Simulation summary

Q: What does DFT-r2SCAN give for orthorhombic La2NiGaSi2 [Pmm2, orthorhombic]?
A: The shear modulus is 50 GPa and the Young's modulus is 125 GPa.

Task: estimate the DFT-r2SCAN result for the (31-2) surface of Hf2NiGa3 [Cm] (no spin).
Answer: surface energy 1.7 J/m²

Q: What does r²SCAN+U+rVV10 give for rhombohedral NiCo3O8 [R-3m, rhombohedral]?
A: The net moment is 0.0 μB per atom.

Task: estimate the the study of a molecule's splitting in DFT (r²SCAN, on a path from the gas that only a learned potential relaxed) result for the (111) facet of tetragonal dihafnium nitride (Hf2N) [P42/mnm, tetragonal] (remark: on the N side of (111)).
Answer: barrier to splitting gaseous H2O in r2SCAN 0.00 eV